Simulation summary

K<sub>7</sub>BaLu<sub>2</sub>B<sub>15</sub>O<sub>30</sub> (#155) by r2SCAN meta-GGA → bulk over shear modulus 3.76, longitudinal sound speed 5.10 km/s, transverse sound speed 2.26 km/s, mean sound speed 2.55 km/s, Debye temperature 316 K, minimum lattice thermal conductivity 0.93 W/(m K)
La2Ag5Al3 (P-4m2) by r2SCAN meta-GGA → nearest neighbours (Ag–Al) 2.54 Å, nearest neighbours (Al–Al) 2.64 Å, nearest neighbours (Ag–Ag) 2.77 Å, nearest neighbours (La–Al) 3.33 Å
La<sub>6</sub>N<sub>3</sub>S<sub>4</sub>Cl (#62) by r2SCAN shifted to the HSE06 gap → refractive index at 589 nm (along a) 2.62, refractive index at 589 nm (along b) 2.60, refractive index at 589 nm (along c) 2.66
Cs2KGaAs2 (Ibam) by r2SCAN+rVV10 → field gradient Vzz (As) -15.9 ×10²¹ V/m², field gradient's asymmetry (As) 0.27, quadrupole coupling size (As) 120 MHz, highest NQR line (As) 60.6 MHz
SrAgAl4 (Cmcm) by r2SCAN meta-GGA → interband ε2 (3 eV) 13, interband ε2 (5 eV) 4.0
TiWMoCr (#216) by r2SCAN meta-GGA → mean Bader charge (Ti) 1.22 e, mean Bader charge (W) -0.70 e, mean Bader charge (Mo) -0.57 e, mean Bader charge (Cr) 0.05 e
NbNi<sub>2</sub>Te<sub>3</sub> (#11) by r2SCAN+rVV10 → colour CIELAB (L*) 72, colour CIELAB (a*) -1, colour CIELAB (b*) -1, colour CIELAB (C*) 1
LaFeNi<sub>4</sub> (#187) by r2SCAN meta-GGA → log moment slope with log volume 0.74, hydrostatic bulk modulus 135 GPa
NbVCo2 (P4/mmm) by r2SCAN meta-GGA → reflectance (450 nm) 56 %, reflectance (550 nm) 55 %, reflectance (633 nm) 52 %, reflectance (650 nm) 52 %
FeTaMoO<sub>6</sub> (#102) by r2SCAN+U → volume 11.4 Å³ per atom
FrRu2O8 (R-3m) by r2SCAN meta-GGA → reflectance (450 nm) 20 %, reflectance (550 nm) 17 %, reflectance (633 nm) 15 %, reflectance (650 nm) 14 %
Co3Pt5 (P4/mmm) by r2SCAN meta-GGA → plasma frequency 6.61 eV, rms Fermi velocity 5.90 ×10⁵ m/s, resistivity times mean free path 7.83 ×10⁻¹⁶ Ω m², lowest plasma frequency 4.97 eV, highest plasma frequency 7.30 eV, resistivity times mean free path along best axis 6.24 ×10⁻¹⁶ Ω m²
C19H10BrCl3O (P-1) by r2SCAN+rVV10 → electron mass (at 5° from [1−1−1]) 2.1 m_e, electron mass (at 27° from the normal to the bc plane) 4.8 m_e, electron mass (at 18° from [01−1]) 40 m_e
PdPtAg (#156) by r2SCAN meta-GGA → permittivity at 633 nm (ε1) -13, permittivity at 633 nm (ε2) 16
V<sub>3</sub>MoMn<sub>2</sub> (#123) by r2SCAN meta-GGA → states at the Fermi level per eV per atom of its element (V 3d) 0.30, states at the Fermi level per eV per atom of its element (Mo 4d) 0.22, states at the Fermi level per eV per atom of its element (Mn 3d) 0.25
ZnGaAl<sub>4</sub> (#11) by r2SCAN meta-GGA → elastic constant (C11) 118 GPa, elastic constant (C12) 61.0 GPa, elastic constant (C13) 69.6 GPa, elastic constant (C22) 130 GPa, elastic constant (C23) 65.1 GPa, elastic constant (C33) 129 GPa